DFT results

Crystal  System  Method  Remark  Solution energy (taking up bixbyite Sm2O3 and giving off monoclinic HfO2) [eV per Sm]
vacuum-separated HfO2 (001) slab containing 6 cation planes and constructed from the non-centrosymmetric orthorhombic structure (space group Pca2_1)  polar axis c, 1×2 cell, with 2 × (OH⁻ added on the positive face and H⁺ added on the negative face), doped with 2 Sm for Hf and 1 O vacancy per 52 Å² cell, dopants in the outermost cation layer at the polarization's positive face  one-shot HSE06 on r2SCAN+rVV10 orbitals and geometries  not checked against measurements; includes a lasting rearrangement of the host  -0.462